crystal & symmetry & system & method & remark & result \\
\hline
amorphous indium zinc oxide with an atomic In:Zn ratio of 5:1 & - & In atom (bonded to 6 O; 2.16 Å from the defect) at an O vacancy holding one H (charge +1; as H on metal; the missing O was bonded to 4 In; nearest metals In at 2.2 Å, In at 2.3 Å, In at 2.5 Å, In at 2.7 Å and Zn at 2.9 Å) & r²SCAN & such values missed their lab check, which had only other elements; a learned potential made the glass & QCC C_Q for In-115 -309 MHz; η (EFG) 0.37 \\
bare (110) face of molybdenum & - & reaction Ru(EtCp)2 → C14H17Ru* + H* (by C-H scission; Ru(EtCp)2 = bis(ethylcyclopentadienyl)ruthenium) at a full inhibitor layer of 3-hexyne (bound by hexyne → C6H9* + ½ H2; 3.3 per nm²), less one molecule per cell,, 1.54 nm² cell, gas at 10 Pa & transition-state theory on r2SCAN+rVV10 & not checked against measurements; with estimated vibrations & Arrhenius activation energy for reaction from the adsorbed state (250 °C) 0.38 eV; log10(A / s⁻¹) for the reaction from the adsorbed state at 250 °C 12.9; log10(k/s⁻¹) from the adsorbed state at 250 °C 9.3; decadic logarithm of the reverse reaction rate constant, k in s⁻¹, at 250 °C 2.1; log10 of the reactive uptake coefficient at 250 °C -3.1 \\
product complex for the gas-phase ligand-exchange reaction ZrF4 + Al(CH3)3 → Zr(CH3)F3 + Al(CH3)2F & - & singlet & ωB97X-D3(BJ) & - & r(Al–F) for the bond made in the reaction 1.83 Å; Mayer bond order of the Al–F bond formed in the reaction 0.57 \\
Si(100)-2×1 with both atoms of every dimer capped by a single H & - & reaction Si-H* + Si(nPr)(OMe)3 → Si-Si(nPr)(OMe)2* + MeOH (ligand exchange on a hydrogen-ended surface), 1.18 nm² cell & HSE06-D3(BJ)//r2SCAN+rVV10 & not checked against measurements & activation barrier from the adsorbed state 1.77 eV; ETS relative to separated reactants 1.14 eV; reverse activation energy from the adsorbed products 1.15 eV; ΔE‡_overall, largest rise from any state to a subsequent one, desorption step included 1.77 eV \\
gas-phase electron-impact dissociative ionization TiCl3(O2CH) + e⁻ → Cl⁺ + TiCl2(O2CH) + 2e⁻ & - & - & B2GP-PLYP-D3(BJ)//ωB97X-D3(BJ) & not checked against measurements & thermochemical threshold at 0 K 16.27 eV \\
the gas-phase ion-pair formation e⁻ + GaF2Cl → GaF2⁺ + Cl⁻ + e⁻ & - & - & CCSD(T)//ωB97X-D3(BJ) & not checked against measurements & thermochemical threshold at 0 K 9.88 eV \\
a-SiO2 terminated by OH at an areal density of 4.1 nm⁻² & - & band of the Si-O stretch of O bonded to Mo and Si (mixed with the symmetric Mo-O stretch of O bonded to Mo and Si; one mode per cell) at the reacting site after the step O-H* + O-MoCl4* → (O)2MoCl3* + HCl (earlier: MoCl5 binds at O-H and loses Cl as HCl), 1.5 nm² cell & r2SCAN+rVV10 & not checked against measurements; one small patch, and a learned potential made the glass; the product may have lower forms & IR band intensity per simulation cell (electric field along the surface normal) 460 km/mol \\
the aqueous cleavage of the Si-Si bond of SiH(OH)-SiH2 in the ring SiH(OH)(SiH2)4 (a cluster model of amorphous silicon) by OH⁻ & - & 3 further explicit waters, etchant at 1 mol/L, direct path with no adduct & ωB97M-V/SMD//B3LYP-D4 & this method missed its lab check; the change with temperature is unreliable; a lower path may exist & Gibbs free energy barrier at 80 °C (largest rise from the reactants or any preceding minimum) 75.9 kJ/mol; log10 of the per-bond transition state theory rate in s⁻¹ at 80 °C in 1 M etchant 1.6 \\
ZrCl4 adsorbed on the hydroxylated (10-10) surface of wurtzite ZnO carrying 3.0 terminal OH, 3.0 bridging OH and 3.0 H2O per nm² & - & coverage 0.75 per nm², intact & HSE06-D3//r2SCAN+rVV10 & not checked against measurements; a bond of the surface opens & adsorption energy (negative if bound) -2.41 eV \\
alpha-Ga2O3 & R-3c, No. 167 & substitutional As impurity at the Ga site, neutral & r2SCAN + T-matrix & not checked against measurements & phonon-scattering resonance frequency f_res 2.8 THz \\
amorphous indium gallium oxide with an atomic In:Ga ratio of 1:2 & - & O atom (bonded to 1 In and 2 Ga at 1.89 to 2.05 Å), defect-free, quenched sample 2 & r2SCAN with semicore states & such values missed their lab check; a learned potential made the glass & ¹⁷O NMR quadrupolar coupling parameter C_Q 4.92 MHz \\
alpha-As2Te3 & - & substitutional Si impurity at the As site, on the 4i site with 6 Te neighbours at a mean 2.87 Å & HSE & a charge may not be stable; this method missed its lab check on levels & emission FWHM at 300 K for hole capture in charge state -1 0.19 eV \\
e + WF2Cl2 → F + WFCl2+ + 2e (dissociative ionization, gas phase) & - & - & PBE0-D3(BJ)//ωB97X-D3(BJ) & not checked against measurements; a ground state's spin is unsure & thermochemical threshold at 0 K 13.20 eV \\
Ir(111), with a quarter layer of O in fcc hollows (2×2) & - & Br atom (bonded to 2 Ir of the surface; accepting an H bond from O) of reacted HBr (split into Br (on Ir) and H (on O)), coverage 0.98 per nm² & r2SCAN ΔSCF on r2SCAN+rVV10 geometries & not checked against measurements; other products may be lower & Br 3d5/2 core-level shift (CLS) from Br bound to H in gas-phase HBr after conversion to the vacuum scale by adding the adsorbate-free surface's work function -2.96 eV; Br 3d5/2 CLS in the initial-state approximation, relative to Br bonded to H in gas-phase HBr, after addition of the adsorbate-free slab's work function 1.30 eV; core-hole screening part of the Br 3d5/2 CLS relative to Br bonded to H in an isolated HBr molecule, with the pre-adsorption surface work function added to the binding energy -4.26 eV \\
gas-phase ion-pair formation e⁻ + AlMe2(SiCl3) → AlMe2⁺ + SiCl3⁻ + e⁻ & - & - & PBE0-D3(BJ)//ωB97X-D3(BJ) & not checked against measurements & thermochemical threshold at 0 K 6.48 eV \\
the aqueous reaction CH3C(O)OOH + Ge(OH)3(SiH3) → CH3COOH + Ge(OH)3(OSiH3) & - & undissociated molecules at 1 mol/L in pure water, no explicit solvent & PBE0-D3(BJ)/SMD//B3LYP-D4 & checked against only a few measurements & ΔrG(25 °C) -426.0 kJ/mol \\
InGaZnO4 quenched into the amorphous state at 270 K ps⁻¹ & - & Ga atom (neighbours O at 1.84, 1.85 and 1.87 Å; H at 1.65 Å; nearest metal Zn at 3.17 Å; 1.65 Å from the defect) at an O vacancy holding two H (charge +2; as one H on metal and a hydroxyl; the missing O was bonded to 1 In, 1 Ga and 2 Zn; nearest metals Ga at 1.8 Å, In at 2.1 Å, Zn at 2.4 Å, Zn at 2.5 Å and In at 3.5 Å) & HSE06 ΔSCF on r2SCAN geometries & not checked against measurements; a learned potential made the glass; without the cell's charged background, about 0.2 eV higher per unit of positive charge & Ga 2p core-level shift (CLS) from the mean Ga binding energy in the pristine film 0.63 eV \\
a-In–Ga–Zn–O with cation ratio In:Ga:Zn = 1:1:4 & - & O atom (bonded to 1 In, 1 Ga and 2 Zn; to 1 Ga and 2 Zn without the defect; 3.86 Å from the defect) at interstitial H (charge +1; as a hydroxyl; nearest metals Zn at 2.3 Å, Zn at 2.4 Å, Zn at 2.4 Å, In at 2.5 Å and Zn at 2.6 Å) & r²SCAN & not checked against measurements; a learned potential made the glass; includes a lasting rearrangement of the glass; without the cell's charged background, about 0.2 eV higher per unit of positive charge; with the core hole its sign may differ & O 1s binding energy shift in the initial-state approximation, relative to the O mean in the pristine film 0.18 eV; defect-induced initial-state shift in the O 1s binding energy of the same atom 0.38 eV \\
Al:HfO2 in the antipolar Pbca phase, 6.25 cation% Al, with compensating V_O on 1.56% of O sites & - & clamped to the polar phase's (111) plane at +2% biaxial strain, in its own lowest orientation, one quasi-random Hf30Al2O63 cell & r2SCAN+rVV10 & - & effective CN of Al 5.1; average first-shell bond length of Al 1.931 Å; effective CN of Hf 6.6; average first-shell bond length of Hf 2.138 Å; effective CN of O 3.3; average first-shell bond length of O 2.122 Å \\
fcc Cu(110) under a thin melt-quenched Ta layer & - & layer of 26 atoms per nm², mean of 2 samples, 108 Å² surface cell & r²SCAN & a learned potential made the layer & average interfacial Cu-Ta bond length (added atoms to substrate) 2.83 Å \\
Zn(C2H5)2F(a) + RuF4(a) → Ru(C2H5)F4(a) + Zn(C2H5)F(a) on a Ru(0001) surface & - & - & rev-vdW-DF2 & this method missed its lab check; only an estimate, as no saddle converged & activation energy relative to the separately adsorbed reactants 0.54 eV \\
Co–Y pair (neutral atoms, isolated) & - & lowest electronic state found, relative to the separate atoms & scalar-relativistic ωB97M-V & not checked against measurements & interatomic potential energy U(r) at r = 0.6 Å 951.7 eV; interatomic potential energy U(r) at r = 0.7 Å 532.0 eV; interatomic potential energy U(r) at r = 0.8 Å 294.1 eV; interatomic potential energy U(r) at r = 0.9 Å 167.9 eV; interatomic potential energy U(r) at r = 1 Å 98.47 eV; interatomic potential energy U(r) at r = 1.1 Å 58.27 eV \\
gas-phase ion-pair dissociation e⁻ + CH2FI → CH2F⁺ + I⁻ + e⁻ & - & - & B2GP-PLYP-D3(BJ)//ωB97X-D3(BJ) & not checked against measurements & thermochemical threshold at 0 K 8.28 eV \\
In3AlAs4 & P-43m & Cu on Al's site, an ordered alloy & r2SCAN+rVV10 & the spin is unsure & unpaired electron count at charge -1 1; unpaired electron count at charge -2 0.0; local magnetic moment on the Cu atom in charge state -1, within its PAW sphere 0.22 μ_B \\
amorphous In-Ga-Zn oxide (In:Ga:Zn = 5:1:6) & - & O atom (bonded to 1 In and 3 Zn at 2.00 to 2.10 Å), defect-free, quenched sample 1 & r²SCAN & such values missed their lab check; a learned potential made the glass & ¹⁷O NMR quadrupolar coupling parameter C_Q 2.75 MHz; η (EFG) 0.51 \\
gas-phase addition Ta((CH3)3CN)(N(CH3)2)3 + H2 → TaH((CH3)3CNH)(N(CH3)2)3 & - & - & transition-state theory with Eckart tunneling on ωB97M-V//ωB97X-D3(BJ) & not checked against measurements; may be far slower at low pressure & log₁₀[k∞(100 °C)/(cm³ molec⁻¹ s⁻¹)] -27.5; log₁₀[k∞(200 °C)/(cm³ molec⁻¹ s⁻¹)] -24.3; log₁₀[k∞(300 °C)/(cm³ molec⁻¹ s⁻¹)] -22.1; log₁₀[k∞(400 °C)/(cm³ molec⁻¹ s⁻¹)] -20.6 \\
w-Al0.83Sc0.17N:In with In at 16.7% of cation sites & - & stress-free, one quasi-random Al32Sc8In8N48 cell, single domain & r2SCAN+rVV10 & not checked against measurements & C11 315 GPa; C12 139 GPa; C13 120 GPa; C33 282 GPa; C44 92 GPa \\
Mo(H2O)(NH2) adsorbed on Mo/N-terminated β-Mo2N(001) & - & - & rev-vdW-DF2 & this method missed its lab check & energy of formation from Mo(s), NH3(g), H2O(g) and H2(g) -0.52 eV \\
bare Cu(111) & - & reaction C4H10N* → C4H9* + HN* at a full inhibitor layer of butylamine (bound by BuNH2 → C4H10N* + ½ H2; 6.1 per nm²), 1.48 nm² cell & r2SCAN+rVV10 & this method missed its lab check on layers' densities and losses; the products may lie far above their lowest places & heat of reaction at the DFT energy level (ΔE), to adsorbed products 1.51 eV \\
displacement of H2O from [In(H2O)6]³⁺ by CH4N2O to form [In(CH4N2O)(H2O)5]³⁺ in aqueous solution & - & ligand, in any protonation state: urea & ωB97M-V/SMD//B3LYP-D4 with 12 explicit outer waters plus a DLPNO-CCSD(T) correction found without them & the same calculation in ωB97M-V/SMD missed its lab check; the method's mean absolute error on like measurements is 2.3 log units & binding constant expressed as log10 K at 25 °C 0.6 \\
gaseous TeCl2⁻ & - & doublet, anion of: tellurium dichloride & ωB97X-D3(BJ) & - & Hirshfeld charge on Te -0.06 e; net charge on each Cl atom from Hirshfeld population analysis -0.47 e; Hirshfeld spin on Te 0.87; Hirshfeld spin population per Cl atom 0.06 \\
rearranged configuration of the OH-covered amorphous Al2O3 surface after exchange of 0.9 OH groups per nm² for F & - & 1.11 nm² cell & HSE06//r2SCAN+rVV10 & one patch of a glass that a learned potential made & vacuum level offset between the modified and unmodified surfaces (modified minus unmodified), referenced to the bulk-like region of the slab 0.18 eV \\